Calculated properties

- amorphous InGaZnO$_4$ (a-InGaZnO$_4$), Zn atom (neighbours O at 1.92, 1.92, 2.09 and 2.32 Å; nearest metal Zn at 2.83 Å; 2.21 Å from the defect) at an O vacancy (charge +1; the missing O was bonded to 1 In, 1 Ga and 2 Zn; nearest metals Ga at 1.9 Å, Zn at 2.2 Å, Zn at 2.3 Å, In at 2.4 Å and Zn at 3.3 Å): LAK on r2SCAN geometries (remark: not checked against measurements; a learned potential made the glass; it may ionize in a larger cell; the isotropic part lacks core polarization; this form is never the stable one in HSE06) isotropic ⁶⁷Zn hyperfine coupling constant 18.9 MHz, smallest-magnitude principal component of the zinc-67 hyperfine interaction 12.9 MHz, intermediate-magnitude principal value of the ⁶⁷Zn hyperfine tensor 17.3 MHz, largest-magnitude ⁶⁷Zn A-tensor principal component 26.6 MHz